DFT results

Ca2La2O2S3 [C2/m] by MGGAC → theoretical band gap 2.85 eV
monoclinic NaK₃CsH₅ [Cm, #8] by HSE06 → theoretical band gap 3.73 eV